Calculated properties

According to r2SCAN on r2SCAN+rVV10 geometries, a free-standing (-111) film of 6 cation layers cut from monoclinic (P21/c) ZrO2 (bare, doped with 1 Ge for Zr per 44 Å² cell, dopants in the middle layers) (remark: not checked against measurements) has a solution energy (taking up rutile GeO2 and giving off monoclinic ZrO2) of 1.116 eV per Ge and a magnitude of the change on doping in the vacuum-level step of 0.00 eV.
According to one-shot HSE06 on r2SCAN+rVV10 orbitals and geometries, a free-standing (001) film of 6 cation layers cut from polar orthorhombic (Pca21) Hf0.5Zr0.5O2 (polar axis c, Hf and Zr in alternate planes, 1×2 cell, with 2 × (OH⁻ added on the positive face and H⁺ added on the negative face), doped with 1 Ge for Hf per 53 Å² cell, dopants in the outermost cation layer at the polarization's positive face) (remark: not checked against measurements) has a solution energy (taking up rutile GeO2 and giving off monoclinic HfO2) of -0.361 eV per Ge.